- Ga2InAsSb2 (Imm2): r²SCAN a 4.338 Å, b 4.314 Å, c lattice constant 18.44 Å, mass density 5.511 g/cm3, avg. NN distance r_NN 2.612 Å, mean bond length at the In site for 4-fold coordination 2.724 Å